Calculated properties

| formula | space group | functional | formation energy [eV/atom] |
|---|---|---|---|
| LaAl2BO6 | R32 | SevenNet-l3i5 (machine-learned potential) | -2.59 |